First-principles data

| crystal | case | theory | remark | result |
|---|---|---|---|---|
| H⁻ formation from gaseous CH2SiH3 by electron-induced ion-pair dissociation, leaving a rearranged SiH3CH⁺ fragment | parent molecule: silylmethyl radical | B2GP-PLYP-D3(BJ)//ωB97X-D3(BJ) | not checked against measurements | thermochemical threshold energy at 0 K 10.44 eV |
| amorphous indium gallium zinc oxide with an atomic ratio of In:Ga:Zn = 1:3:2 | O atom (bonded to 1 Ga and 3 Zn at 1.81 to 2.04 Å), pristine structure from quench run 4 | HSE06 on r2SCAN geometries | such values missed their lab check; a learned potential made the glass; the sign means little, as η is near 1 | quadrupole coupling C_Q of ¹⁷O 2.74 MHz |
| MFM capacitor at V = 0 (film: Pca21 Hf0.5Zr0.5O2 (001), both electrodes: Mo (110)) | 8 cation layers thick, ordered alloy, bcc Mo strained to match the film, abrupt single-domain model, polarization referenced to cubic fluorite, 1/6 O added per outermost cation at the top interface | RPBE on r2SCAN+rVV10 geometries | not checked against measurements | difference between the polarities in the two interfaces' mean electron barrier (polarized up minus down) 0.10 eV; energy difference between the polarities (polarized up minus down) -0.05 J/m² |
| InF3 (01-12) | reaction In(C2H5)2* + F* + Zn(C2H5)2(g) → In(C2H5)3* + ZnF(C2H5)(g) at a top In atom (originally bonded to 6 F), surface area of 1.17 nm² per cell | rev-vdW-DF2//r2SCAN+rVV10 | not checked against measurements; a ligand is more a radical than an anion; a state may be metastable; electrons also move or pair; its electronic state is in doubt | reaction energy of the ligand's uptake 1.57 eV |
| bare, unpassivated (-111) surface of the monoclinic polymorph of HfO2 | surface Hf atom (bonded to 6 O, and to O of the adsorbate; 1.3 Å below the adsorbate-free surface's top heavy atom) beside intact adsorbed H2O, adsorption density 0.76 nm⁻² | r2SCAN+rVV10 | at best metastable, as a reacted form is lower | shortest bond length Hf-O 2.08 Å; longest bond length Hf-O 2.20 Å; bond length Hf-O (to the adsorbate) 2.22 Å |
| pair of bare Mo(110) and, as its reference, amorphous SiO2 with 4.1 OH/nm² | initial uptake of tricarbonyl(1,3-cyclohexadiene)ruthenium with no inhibitor, under 10 Pa of precursor | transition-state theory on rev-vdW-DF2//r2SCAN+rVV10 (no better than guessing on published processes) | this method missed its lab check on sticking probabilities; first steps on ideal surfaces, not a film's selectivity; one patch of a glass that a learned potential made; the limits are for a further step that takes 1 s or no time; the slab has a lower form; this approach missed its lab check on selectivity; uptake on Mo(110) may be too high; uptake on SiO2 may be too low | lower limit of log10 of the uptake rate on Mo(110) over that on SiO2 (150 °C) 5.1; lower limit of log10 of the uptake rate on Mo(110) over that on SiO2 (250 °C) 5.2; lower limit of log10 of the uptake rate on Mo(110) over that on SiO2 (350 °C) 5.3; upper limit of log10 of the uptake rate on Mo(110) over that on SiO2 (150 °C) 14.5; upper limit of log10 of the uptake rate on Mo(110) over that on SiO2 (250 °C) 14.6; upper limit of log10 of the uptake rate on Mo(110) over that on SiO2 (350 °C) 12.9 |
| Σ5 (210)[001] symmetric tilt grain boundary in C11b WSi2 | - | r2SCAN | not checked against measurements | grain boundary energy 1.749 J/m²; excess volume per area 0.17 Å |
| wurtzite GaN | Au_Ga | r2SCAN | - | Bader charge of the Au atom (defect charge +1) 0.71 e; Bader charge of the Au atom (defect charge -1) 0.38 e; Bader charge of the Au atom (defect charge -2) 0.14 e |
| the intermediate in the aqueous cleavage of the Ga-O bond of [Ga(OH)3-OSi(OH)3]⁻ (a cluster model of a silicate of Ga) by F⁻ | 3 further explicit waters, etchant at 1 mol/L, a path on which the metal first binds the new group; at this point: with the bond whole and a new group other than water on the metal | ωB97M-V/SMD//B3LYP-D4 | continuum solvation is poor at so high a charge | Ga-O Wiberg bond order (bond to the leaving group) 0.51; intrinsic atomic orbital charge on the central Ga 1.28 e; intrinsic atomic orbital charge on the leaving O -1.02 e; Ga-F Wiberg bond order (new bond) 0.34 |
| amorphous indium gallium zinc oxide with an atomic ratio of In:Ga:Zn = 1:3:6 | Ga atom (with a share of the trapped electrons; neighbours O at 1.91, 1.92 and 1.96 Å; nearest metal Zn at 2.49 Å; 1.54 Å from the defect) at an O vacancy holding one H (charge -1; as H on metal; the missing O was bonded to 1 Ga and 2 Zn; nearest metals Ga at 1.5 Å, Zn at 1.7 Å, Zn at 1.8 Å, Zn at 2.7 Å and Ga at 3.3 Å) | r2SCAN | such values missed their lab check; a learned potential made the glass; metals trap two of the electrons, and in HSE06 such forms are almost never as stable as charge +1 | quadrupole coupling C_Q of ⁷¹Ga -22.8 MHz; field-gradient asymmetry η 0.39 |
| the gas-phase dissociative electron attachment e⁻ + 1-C4H8 → CH3CHCHCH2⁻ + H | parent molecule: 1-butene | PBE0-D3(BJ)//ωB97X-D3(BJ) | not checked against measurements | thermochemical threshold energy at 0 K 3.00 eV |
| second intermediate in the aqueous cleavage of the Si-N bond of Si(NH2)2F-NHSiH3 (a cluster model of silicon nitride) by H2O2 (keeping its O-O bond) | 3 further explicit waters, etchant at 1 mol/L, associative path; at this point: adduct | B3LYP-D4/C-PCM | - | Si-N distance (bond to the leaving group) 1.717 Å; Si-O distance (new bond) 1.881 Å; angle between the new bond and the bond to the leaving group 90 degrees |
| Si4O5N2/Si(001) | Si dangling bond (backed by three Si, a model of the Pb1 centre) near the interface, 1.0 Å into the Si from interface 2, total charge 0, reaction: Si-H → bare Si + H on a nearby anion | HISS | one path at one site in one model; the same calculation in HSE06 missed its lab check | forward barrier 2.18 eV; reverse barrier 0.08 eV; reaction energy (final less initial state) 2.10 eV |
| amorphous indium gallium zinc oxide with an atomic ratio of In:Ga:Zn = 5:1:6 | O atom (neighbours Ga at 1.86 Å (which has 4 O), Zn at 1.96 Å (4 O), In at 2.15 Å (5 O), Zn at 2.29 Å (4 O); 2.83 Å from the defect) at an O vacancy (charge +2; the missing O was bonded to 1 In, 1 Ga and 2 Zn; nearest metals In at 2.2 Å, Zn at 2.6 Å, Zn at 2.8 Å, Ga at 2.9 Å and Zn at 3.0 Å) | r2SCAN with a full core hole | such values missed their lab check; a learned potential made the glass; the structure isn't a minimum in HSE06 | shift of the onset of the O K-edge absorption (relative to the same atom without the defect) -0.75 eV; shift of the centroid of the O K-edge absorption (relative to the same atom without the defect) 0.04 eV |
| (Mg, Hf)-codoped w-AlN with Mg on 4.17% and Hf on 4.17% of cation sites | fully relaxed, single Al44Mg2Hf2N48 SQS | HSE06 | this method missed its lab check | calculated band gap (counting any defect levels) 5.2 eV |
| InGaZnO4 (R3m) with Zr on 4% of the Ga sites (4.9×10²⁰ cm⁻³) | crystal with Ga and Zn in separate layers, periodic array of neutral dopants, at the undoped r2SCAN lattice, no spin-orbit coupling | LAK on r2SCAN geometries | the same calculation in HSE06 missed its lab check | rise of the absorption edge (undoped host with as many electrons in rigid bands) 0.766 eV; optical effective mass (undoped host with as many electrons in rigid bands) 0.359 m_e; unscreened plasma energy (undoped host with as many electrons in rigid bands) 1.37 eV |